Crystal; Theory; Remark; Complex binding energy (neutral defects, energy released on pairing) [eV]
Si substituting for Mo adjacent to V_S in free-standing monolayer 2H-MoS2; r2SCAN+rVV10; not checked against measurements; 1.94
Si substituting for W adjacent to V_S in free-standing monolayer 2H-WS2; HSE06; not checked against measurements; 1.79